compound; space group; system; method; remark; maximum zone-center phonon frequency (no LO-TO splitting) [cm^-1]
D022 Al3Ta; -; -; PET-OMat-S (machine-learned potential); without LO-TO splitting; 348
dhcp Al; P63/mmc; +3% biaxial strain in the (0001) plane; PBEsol; without LO-TO splitting; 343